Calculated properties

Calculations on the reaction Mo((CH3)3CN)* → Mo(CH3C(CH2)(CH3)N)* + H* on Mo/Si-terminated tetragonal MoSi2(110) with harmonic transition-state theory on rev-vdW-DF2 (remark: this method missed its lab check on barriers; the barrier may be too low, as DFT didn't follow the whole path) yield a log10 of the forward rate constant in s⁻¹ (200 °C) of 0.4, a log10 of the forward rate constant in s⁻¹ (300 °C) of 2.5, a log10 of the forward rate constant in s⁻¹ (400 °C) of 4.0 and a log10 of the backward rate constant in s⁻¹ (300 °C, per site at unit coverages) of 3.9.

With harmonic transition-state theory on RPBE//rev-vdW-DF2, we obtain for the reaction HMe-amd* → Me-amd* + H* on Ir(111) (HMe-amd: N,N'-dimethylacetamidine, Me-amd: N,N'-dimethylacetamidinate) a log10 of the forward rate constant in s⁻¹ (200 °C) of 11.4, a log10 of the forward rate constant in s⁻¹ (300 °C) of 11.9, a log10 of the forward rate constant in s⁻¹ (400 °C) of 12.3, a log10 of the backward rate constant in s⁻¹ (300 °C, per site at unit coverages) of 5.3 and a log10 of the reaction probability per collision from the gas (300 °C) of -6.1.

Calculations on the reaction Co(tmeda)(C2H5)Cl* → Co(tmeda)(C2H4)Cl* + H* on Al/Co-terminated CoAl(110) (tmeda: tetramethylethylenediamine) with harmonic transition-state theory on rev-vdW-DF2 (remark: this method missed its lab check on barriers; the program warned about an electronic state) yield a log10 of the forward rate constant in s⁻¹ (200 °C) of 11.3, a log10 of the forward rate constant in s⁻¹ (300 °C) of 11.6 and a log10 of the forward rate constant in s⁻¹ (400 °C) of 11.8.

Calculations on the reaction Al(CH3CH(CH3)O)I* → Al(CH3CH(CH3)O)* + I* on Al-terminated Al3Ti(110) with harmonic transition-state theory on RPBE//rev-vdW-DF2 yield a log10 of the forward rate constant in s⁻¹ (200 °C) of 7.8, a log10 of the forward rate constant in s⁻¹ (300 °C) of 8.8, a log10 of the forward rate constant in s⁻¹ (400 °C) of 9.4 and a log10 of the backward rate constant in s⁻¹ (300 °C, per site at unit coverages) of 12.2.

With harmonic transition-state theory on optB88-vdW//rev-vdW-DF2, we obtain for the reaction Al(CH3CH(CH3)O)(CH3)* → Al(CH3)* + CH3CH(CH3)O* on Al-terminated γ-TiAl(110) (remark: the same calculation in rev-vdW-DF2 missed its lab check on barriers) a log10 of the forward rate constant in s⁻¹ (200 °C) of 6.8, a log10 of the forward rate constant in s⁻¹ (300 °C) of 7.7, a log10 of the forward rate constant in s⁻¹ (400 °C) of 8.4 and a log10 of the backward rate constant in s⁻¹ (300 °C, per site at unit coverages) of 8.9.

With harmonic transition-state theory on rev-vdW-DF2, we obtain for the reaction SiI₂* → SiI* + I* on Ru/Si-terminated CsCl-type RuSi(110) (remark: this method missed its lab check on barriers) a log10 of the forward rate constant in s⁻¹ (200 °C) of 11.2, a log10 of the forward rate constant in s⁻¹ (300 °C) of 11.4, a log10 of the forward rate constant in s⁻¹ (400 °C) of 11.4, a log10 of the backward rate constant in s⁻¹ (300 °C, per site at unit coverages) of 8.3 and a log10 of the reaction probability per collision from the gas (300 °C) of 0.0.

With harmonic transition-state theory on RPBE//rev-vdW-DF2, we obtain for the reaction AlH2(Cp)* → AlH2* + (Cp)* on Al/Ni-terminated NiAl(110) (remark: no saddle was found on the path) a log10 of the forward rate constant in s⁻¹ (200 °C) of 0.8, a log10 of the forward rate constant in s⁻¹ (300 °C) of 2.9, a log10 of the forward rate constant in s⁻¹ (400 °C) of 4.4, a log10 of the backward rate constant in s⁻¹ (300 °C, per site at unit coverages) of 11.3 and a log10 of the reaction probability per collision from the gas (300 °C) of -3.1.

Calculations on Ni(CH₂CHCH₂)* → Ni(CH₂CCH₂)* + H* on the Si-terminated NiSi₂(111) surface with harmonic transition-state theory on optB88-vdW//rev-vdW-DF2 (remark: the same calculation in rev-vdW-DF2 missed its lab check on barriers; the barrier may be too low, as DFT didn't follow the whole path) yield a log10 of the forward rate constant in s⁻¹ (200 °C) of -3.1, a log10 of the forward rate constant in s⁻¹ (300 °C) of -0.1, a log10 of the forward rate constant in s⁻¹ (400 °C) of 2.0 and a log10 of the backward rate constant in s⁻¹ (300 °C, per site at unit coverages) of 5.8.

Calculations on the dissociation of adsorbed BCl into adsorbed B and Cl on Rh(211) with harmonic transition-state theory on RPBE//rev-vdW-DF2 yield a log10 of the forward rate constant in s⁻¹ (200 °C) of 9.9, a log10 of the forward rate constant in s⁻¹ (300 °C) of 10.3, a log10 of the forward rate constant in s⁻¹ (400 °C) of 10.6 and a log10 of the backward rate constant in s⁻¹ (300 °C, per site at unit coverages) of 5.3.

Calculations on the reaction O2* → 2 O* on Ni-terminated δ-Ni2Si(100) (axes b < a < c) with harmonic transition-state theory on RPBE//rev-vdW-DF2 (remark: it probably has a faster way to split) yield a log10 of the forward rate constant in s⁻¹ (200 °C) of 12.1, a log10 of the forward rate constant in s⁻¹ (300 °C) of 12.3, a log10 of the forward rate constant in s⁻¹ (400 °C) of 12.4, a log10 of the backward rate constant in s⁻¹ (300 °C, per site at unit coverages) of -17.5 and a log10 of the reaction probability per collision from the gas (300 °C) of 0.0.

Calculations on SiF₂I* → SiF₂* + I* on the Si-terminated Mo₃Si(110) surface with harmonic transition-state theory on optB88-vdW//rev-vdW-DF2 (remark: the same calculation in rev-vdW-DF2 missed its lab check on barriers) yield a log10 of the forward rate constant in s⁻¹ (200 °C) of 10.2, a log10 of the forward rate constant in s⁻¹ (300 °C) of 10.6, a log10 of the forward rate constant in s⁻¹ (400 °C) of 11.0 and a log10 of the backward rate constant in s⁻¹ (300 °C, per site at unit coverages) of 12.2.

Calculations on the reaction ScCpCl* → ScCl* + (Cp)* on Al/Sc-terminated Al3Sc(111) with harmonic transition-state theory on optB88-vdW//rev-vdW-DF2 (remark: the same calculation in rev-vdW-DF2 missed its lab check on barriers; DFT didn't follow the whole path) yield a log10 of the forward rate constant in s⁻¹ (200 °C) of -5.0, a log10 of the forward rate constant in s⁻¹ (300 °C) of -1.9, a log10 of the forward rate constant in s⁻¹ (400 °C) of 0.3 and a log10 of the backward rate constant in s⁻¹ (300 °C, per site at unit coverages) of 6.9.

Calculations on the dissociation of adsorbed CH₂CHC(O)CCHC into adsorbed CHCHC(O)CCHC and H on Mo(110) with harmonic transition-state theory on optB88-vdW//rev-vdW-DF2 (remark: the same calculation in rev-vdW-DF2 missed its lab check on barriers) yield a log10 of the forward rate constant in s⁻¹ (200 °C) of 7.9, a log10 of the forward rate constant in s⁻¹ (300 °C) of 8.8, a log10 of the forward rate constant in s⁻¹ (400 °C) of 9.5 and a log10 of the backward rate constant in s⁻¹ (300 °C, per site at unit coverages) of 3.7.

With harmonic transition-state theory on r2SCAN+rVV10//rev-vdW-DF2, we obtain for the dissociation of adsorbed CH₃C(O)O into adsorbed CH₂C(O)O and H on Co(0001) (remark: the same calculation in rev-vdW-DF2 missed its lab check on barriers) a log10 of the forward rate constant in s⁻¹ (200 °C) of 1.4, a log10 of the forward rate constant in s⁻¹ (300 °C) of 3.2, a log10 of the forward rate constant in s⁻¹ (400 °C) of 4.5 and a log10 of the backward rate constant in s⁻¹ (300 °C, per site at unit coverages) of 5.2.

Calculations on the reaction HfCl* → Hf* + Cl* on Si-terminated HfSi(210) (axes b < c < a) with harmonic transition-state theory on r2SCAN+rVV10//rev-vdW-DF2 (remark: the same calculation in rev-vdW-DF2 missed its lab check on barriers) yield a log10 of the forward rate constant in s⁻¹ (200 °C) of -1.2, a log10 of the forward rate constant in s⁻¹ (300 °C) of 1.2, a log10 of the forward rate constant in s⁻¹ (400 °C) of 2.9 and a log10 of the backward rate constant in s⁻¹ (300 °C, per site at unit coverages) of 10.9.

With harmonic transition-state theory on optB88-vdW//rev-vdW-DF2, we obtain for SiH₂SiH₂* → 2 SiH₂* on the Si-terminated PtSi(011) surface (b < a < c) (remark: the same calculation in rev-vdW-DF2 missed its lab check on barriers) a log10 of the forward rate constant in s⁻¹ (200 °C) of 0.2, a log10 of the forward rate constant in s⁻¹ (300 °C) of 2.3, a log10 of the forward rate constant in s⁻¹ (400 °C) of 3.8 and a log10 of the backward rate constant in s⁻¹ (300 °C, per site at unit coverages) of 7.2.